compound & theory & remark & rhodium–hydrogen bond length in the adsorbate [Å] \\
\hline
Rh(C2H4)2Cp adsorbed on Rh(100) & rev-vdW-DF2 & an adsorbate's ring lies on the surface, and has nearly left its metal; some starts fell apart, so it may be short-lived & 1.90 \\